Simulation summary

Formula, Case, Theory, Remark, Result
"(Ba, Zr) co-substituted perovskite SrTiO₃ (2 Ba on Sr sites and 2 Zr on Ti sites per 8 formula units)", "unstressed Cc phase, one quasi-random configuration, a ≤ b ≤ c in the pseudocubic frame", DFT (LDA), not checked against measurements; omits the quantum motion that keeps real SrTiO3 non-polar; includes local shifts around the defects, mean polar off-centring of titanium along the a axis 0.058 Å; mean polar displacement Δ_Ti along b 0.058 Å; average c-axis polar displacement of titanium atoms 0.113 Å
"(Na, Ta) co-substituted perovskite BaTiO₃ (4 Na on Ba sites and 4 Ta on Ti sites per 8 formula units)", "unstressed Cc phase, one quasi-random configuration, a ≤ b ≤ c in the pseudocubic frame", DFT (LDA), not checked against measurements; includes local shifts around the defects, mean polar off-centring of titanium along the a axis 0.039 Å; mean polar displacement Δ_Ti along b 0.075 Å; average c-axis polar displacement of titanium atoms 0.075 Å
rutile TiO2 with 1 Dy for Ti and 1 Ta for Ti in 16 formula units, "lowest arrangement found, stress-free, space group Cm, the ideal rutile cell's axes a ≤ b", r2SCAN+rVV10, not checked against measurements; the rutile cell can't hold a distortion that may lower it; functionals disagree on how polar it is; undoped rutile TiO2 comes out much too soft; includes local shifts around the defects, mean polar off-centring of titanium along the a axis 0.001 Å; mean polar displacement Δ_Ti along b 0.001 Å; average c-axis polar displacement of titanium atoms 0.043 Å
Ruddlesden-Popper Sr5Ti4O13 with 2 La for Sr and 2 Na for Sr in 2 formula units, "lowest arrangement found, stress-free, space group P1, the ideal Ruddlesden-Popper cell's axes a ≤ b", r2SCAN+rVV10, not checked against measurements; its symmetry isn't settled; includes local shifts around the defects, mean polar off-centring of titanium along the a axis 0.001 Å; mean polar displacement Δ_Ti along b 0.001 Å; average c-axis polar displacement of titanium atoms 0.003 Å; ionic polarisation using formal charges 0.4 μC/cm²